{"formula": "AuGaSe2", "sg": "I-42m", "xc": "r²SCAN + spin-orbit coupling", "valence spin splitting [meV]": 100, "valence spin splitting coefficient α [eV Å]": 0.49, "conduction spin splitting [meV]": 0.00, "conduction spin splitting coefficient α [eV Å]": 0.15}
{"formula": "zirconium molybdate", "sg": "P-31c", "xc": "r²SCAN + spin-orbit coupling", "valence spin splitting [meV]": 0.00, "valence spin splitting coefficient α [eV Å]": 0.00, "conduction spin splitting [meV]": 0.00, "conduction spin splitting coefficient α [eV Å]": 0.00}